Calculated properties

| crystal | symmetry | method | E_f [eV/atom] | measured |
|---|---|---|---|---|
| Mn4CoGe3 | P-31m | r²SCAN | -0.18 | - |
| V5Si6As4 | Cmm2 | r²SCAN | -0.43 | - |
| NiRhBi4 | P2_1/c | r2SCAN+rVV10 | -0.10 | - |
| Zn2I3F | Cmc2_1 | HSE | -1.11 | - |
| In9Ga4BiP12 | R3 | r²SCAN | -0.37 | - |
| CsSbO3 | R-3 | r²SCAN | -1.71 | - |
| SrCa2GeI2 | C2 | r2SCAN+rVV10 | -1.31 | - |
| NaHf3SnB5 | P-3m1 | r²SCAN | -0.83 | - |
| LiLaNd3AlO8 | Amm2 | r²SCAN | -3.44 | - |
| TiNiPd2 | Cmcm | r²SCAN | -0.56 | - |
| BiNbO4 | P-1 | r²SCAN | -2.30 | - |
| Zr3NiSb7 | Pnma | r²SCAN | -0.56 | - |
| CsCl-type MgRh | Pm-3m | r²SCAN | -0.48 | - |
| FeMoO4 | P2/c | r2SCAN+U | -1.85 | FeMoO4 (phase not stated): formation enthalpy -257.5 kcal/mol (298 K) |
| CdAl2S4 | R3m | r2SCAN+rVV10 | -1.08 | - |
| Ac6AsS5 | C2/m | r²SCAN | -2.23 | - |
| TaNbO5 | C2 | r²SCAN | -2.99 | - |
| Li2HgSiSe4 | P2_1 | r2SCAN+rVV10 | -0.82 | - |
| Fe13Si3 | Pm-3m | r²SCAN | -0.15 | - |
| V4Sb7Se17 | P1 | r2SCAN+D4 | -0.50 | - |
| Hf5TiN5 | C2/m | r²SCAN | -1.72 | - |
| Ta2ReAu2 | I4/mmm | vdW-DF-cx | -0.17 | - |
| BaGaTh6N4 | P4/mmm | r²SCAN | -1.10 | - |
| Pd5Pt3As2Te14 | P-3m1 | r²SCAN | -0.34 | - |
| Cd5Sn3Ge2N10 | Pna21 | r²SCAN | 0.03 | - |
| CuTe2I | P2_1/c | r2SCAN+D4 | -0.14 | - |
| Ge4Ir4O5 | P-1 | r²SCAN | -0.83 | - |
| Hf4Ir2Pd2Sn2SbAs | R3m | r²SCAN | -0.89 | - |
| Ba3CrO5 | P4/mmm | GGA-PBEsol | -2.55 | - |
| Rb2LuHfO3N | Pnma | r2SCAN+rVV10 | -2.57 | - |
| Ca2VO4Cl | Pbcm | r²SCAN | -3.08 | - |
| Cs4La7Th5Ge10Se14 | P3m1 | r²SCAN | -1.48 | - |